Calculated properties

| formula | case | theory | remark | back bonds broken per computational cell |
|---|---|---|---|---|
| initially clean amorphous InGaZnO4 with 3.4 O atoms per nm² replaced by S | surface area of 1.16 nm² per cell | r2SCAN+rVV10 | one patch of a glass that a learned potential made | 0.0 |
| Si(111) terminated with 1 ML H (one per top Si atom) and loaded with 2.6 HCl/nm² | surface area of 1.15 nm² per cell | r2SCAN+rVV10 | a rebuilt layer, which a real surface needn't reach | 4 |
| MgO(111) pre-hydroxylated to 13.1 bridging OH per nm², with 4.4 HF per nm² subsequently adsorbed | surface area of 0.92 nm² per cell | r2SCAN+rVV10 | a rebuilt layer, which a real surface needn't reach | 12 |
| HF/TiO2(110) (rutile, 2.6 molecules nm⁻² adsorbed on the clean surface) | surface area of 1.15 nm² per cell | r2SCAN+rVV10 | a rebuilt layer, which a real surface needn't reach; sensitive to the slab's thickness | 2 |
| HCl/AlN(10-10) (6.5 molecules nm⁻² adsorbed on the clean surface) | surface area of 0.93 nm² per cell | r2SCAN+rVV10 | - | 0.0 |
| N adsorbed on clean Cu(110), coverage 16.7 nm⁻² | surface area of 0.72 nm² per cell | r2SCAN+rVV10 | a rebuilt layer, which a real surface needn't reach; the slab may be too thin | 46 |
| fluorinated (001) surface of monoclinic ZrO2, with 7.5 bridging F per nm², after adsorbing 3.7 HF per nm² | surface area of 1.07 nm² per cell | r2SCAN+rVV10 | - | 0.0 |
| initially bare W(110), after adsorbing 1.2 Cl per nm² | 0.85 nm² cell | r2SCAN+rVV10 | - | 0.0 |
| F-adsorbed RuAl(110) (θ = 12.0 F/nm², initially adsorbate-free surface) | surface area of 1.00 nm² per cell | r2SCAN+rVV10 | a rebuilt layer, which a real surface needn't reach; r2SCAN+rVV10's magnetism here may be an artefact | 25 |
| HBr-adsorbed a-HfO2 (0.8 HBr/nm², initially bare surface) | surface area of 1.20 nm² per cell | r2SCAN+rVV10 | one patch of a glass that a learned potential made | 0.0 |
| initially bare Al(110), after adsorbing 8.9 Br per nm² | 0.90 nm² cell | r2SCAN+rVV10 | a rebuilt layer, which a real surface needn't reach | 7 |
| hydroxylated wurtzite ZnO(0001) with 5.6 bridging OH per nm², after adsorbing 3.7 HF per nm² | surface area of 1.08 nm² per cell | r2SCAN+rVV10 | a rebuilt layer, which a real surface needn't reach; the polar slab has an unscreened field | 10 |
| initially bare Ni(111), after adsorbing 1.6 S per nm² | 0.62 nm² cell | r2SCAN+rVV10 | its electronic state is in doubt | 0.0 |
| hydroxylated bixbyite In2O3(111) with a bridging OH coverage of 3.4 per nm², in which 2.3 OH per nm² have been replaced by Br | surface area of 1.78 nm² per cell | r2SCAN+rVV10 | - | 0.0 |
| S adsorbed on clean Mo(110), coverage 3.6 nm⁻² | surface area of 0.84 nm² per cell | r2SCAN+rVV10 | - | 0.0 |
| hydroxylated α-Al2O3(0001) with 15.3 bridging OH/nm², after substitution of 15.3 OH/nm² by Cl | surface area of 1.37 nm² per cell | r2SCAN+rVV10 | a rebuilt layer, which a real surface needn't reach | 11 |